First-principles data

When the reaction SiMe2(NMe2)2 → C6H17N2Si* + H* (by C-H scission, with the H going to the surface's N; SiMe2(NMe2)2 = bis(dimethylamino)dimethylsilane) on clean (100) surface of TiN (1.16 nm² cell) is calculated with r2SCAN+rVV10, the QTAIM charge of the reacting Ti atom at the transition state is 1.87 e, the QTAIM charge of the reacting N atom at the transition state is -1.74 e, the QTAIM charge of the reacting C atom at the transition state is -1.20 e and the QTAIM charge of the reacting H atom at the transition state is 0.35 e.